Simulation summary

initially clean, siloxane-terminated α-quartz SiO$_2$(0001) with 4.9 O/nm² replaced by F (2 F per O), periodic surface cell, 1.44 nm² in area / r2SCAN+rVV10 (remark: a rebuilt layer, which a real surface needn't reach) / shift of the vacuum level from the unmodified surface (against the potential deep in the slab): 0.56 eV
amorphous Ga-Zn-O with Ga:Zn = 1:1, Ga atom (bonded to 4 O; 3.88 Å from the defect) at interstitial H (charge +1; as a hydroxyl; nearest metals Ga at 2.3 Å, Zn at 2.3 Å, Ga at 2.4 Å, Ga at 2.6 Å and Zn at 2.8 Å) / DFT-r2SCAN (remark: such values missed their lab check; a learned potential made the glass; the sign means little, as η is near 1) / quadrupole coupling C_Q of ⁷¹Ga: 7.6 MHz / field-gradient asymmetry η: 0.94